FeCo<sub>3</sub>Ga<sub>2</sub>(110) (P4/mmm, #123), top layer FeCo<sub>3</sub>Ga<sub>2</sub>, then FeCo<sub>3</sub>Ga<sub>2</sub> by r2SCAN → specific surface energy 1.87 J/m^2
C<sub>24</sub>H<sub>20</sub>BNa(100) (I-42m, #121), top layer 2 H, then 2 H, 2 C, 2 H, 2 C, 2 C and 2 C by r2SCAN+rVV10 → specific surface energy 0.11 J/m^2
Cu3Al (I4/mmm), (112) surface, ending in Cu3Al over Cu3Al by r2SCAN → specific surface energy 1.49 J/m^2
Ca<sub>3</sub>Ir<sub>4</sub>Ge<sub>4</sub>(110) (I-43m, #217), top layer half a layer of Ca, then Ge by r2SCAN → specific surface energy 1.41 J/m^2
Zn<sub>2</sub>GaPN<sub>4</sub>(110) (I-4, #82), top layer half a layer of ZnGa, then N by r2SCAN → specific surface energy 2.78 J/m^2
MgZn2Se3 (Cc), (010) surface, ending in MgZnSe2 over Zn2Se2 by r2SCAN → specific surface energy 0.48 J/m^2
Sc<sub>2</sub>NiCuGa<sub>4</sub>(100) (Amm2, #38), top layer half a layer of ScCu, then Ga by r2SCAN → specific surface energy 1.79 J/m^2
WMo<sub>2</sub>O<sub>6</sub>(100) (P4<sub>2</sub>/mnm, #136), top layer O, then 2 O by r2SCAN+U → specific surface energy 1.54 J/m^2
CaIrZn<sub>3</sub>(100) (P4/nmm, #129), top layer half a layer of Zn, then CaIrZn by r2SCAN → specific surface energy 1.02 J/m^2
CaAs<sub>2</sub>(10-2) (P2<sub>1</sub>/m, #11), top layer As, then Ca, As and As by r2SCAN → specific surface energy 0.54 J/m^2
BaFe<sub>2</sub>Al<sub>9</sub>(10-10) (P6/mmm, #191), top layer half a layer of BaAl, then 2 Al by r2SCAN → specific surface energy 1.27 J/m^2
alpha-Ti(10-11) (P6<sub>3</sub>/mmc, #194), top layer Ti, then Ti by r2SCAN → specific surface energy 2.12 J/m^2; vs experiment: Ti (P63/mmc): mean surface energy 1.7 J/m²